Computed values

DFT-r2SCAN predicts that an O atom (bonded to 1 In, 1 Ga and 1 Zn; 2.91 Å from the defect) at interstitial H (charge -1; as H on metal; nearest metals Zn at 1.7 Å, In at 2.0 Å, Ga at 2.4 Å, Zn at 3.0 Å and Ga at 3.1 Å) in amorphous InGaZnO4 (cooled at 3 K/ps) (remark: such values missed their lab check; a learned potential made the glass; usually not the lowest form at this charge) has an electric quadrupole coupling constant C_Q of the O-17 nucleus of 5.31 MHz and an asymmetry parameter η of the electric field gradient tensor of 0.45.